| compound | space group | case | functional | net magnetization [μB/atom] |
|---|---|---|---|---|
| CoFe | Imma | (001) surface, 11.9 Å film | DFT (LDA) | 2.17 |
| GeCr2SiTe6 | No. 146 | - | DFT (LDA) | 0.60 |